Calculated properties

1. Co [Fm$\bar{3}$m, no. 225], isolated [110] wire in vacuum, 0.46 nm in diameter,, 4-atom repeat unit: RPBE on rescaled PBEsol geometries density of states at the Fermi level 1.59 states/(eV atom)
2. CoSi [P2$_1$3, no. 198], freestanding (100) thin film (t = 1.75 nm), 32 atomic planes, top and bottom Co/Si-terminated and truncated 1.32 Å above the next Co/Si plane: PBEsol on rescaled r2SCAN geometries (remark: functionals differ widely on its moments) density of states at the Fermi level 0.446 states/(eV atom)
3. PtSi [Pnma, no. 62], randomly distributed substitutional Pt on Si sites, 6.0 defects per 100 lattice sites, i.e. 12% of the Si sublattice: DFT-PBEsol (remark: the perfect host distorts too; a cell changed shape, which a film might not allow) density of states at the Fermi level 0.29 states/(eV atom)
4. Rh [Fm-3m], free-standing 2.28 nm thick (100) film, 12 atomic layers: DFT-r2SCAN density of states at the Fermi level 1.38 states/(eV atom)